We ran PBEsol on r2SCAN geometries on Ti on Si's site in TaSi2 (P6222) (remark: not checked against measurements) and found that its solution energy (against bulk Ti and bulk Si) is 1.10 eV.
We ran PBE0-D3(BJ)//ωB97X-D3(BJ) on the dipolar dissociation (DD) channel e⁻ + GeFBr3 → Br⁻ + [GeFBr2]⁺ + e⁻ (gas phase) (remark: not checked against measurements) and found that its thermochemical threshold energy at 0 K is 8.45 eV.
When one Kr atom in amorphous phase of HfO2 (static structure, most stable location in one simulation box, center-to-nearest-atom distance in undisturbed glass: 0.72 Å, shortest contact: Kr···O 2.62 Å) is calculated with r2SCAN+rVV10 (remark: a learned potential made the glass; bonds of the glass change), the harmonic wavenumber of the guest with the glass held still (highest mode) is 180 cm-1, the harmonic wavenumber of the guest with the glass held still (2nd highest mode) is 130 cm-1 and the harmonic wavenumber of the guest with the glass held still (3rd highest mode) is 80 cm-1.
We ran r2SCAN+rVV10 on rescaled PBEsol geometries on the Rh (557) surface (Fm-3m, No. 225) (non-reconstructed, misoriented from the (111) plane) (remark: not checked against measurements; run without spin, though a magnetic state lies lower) and found that its surface energy is 2.83 J/m².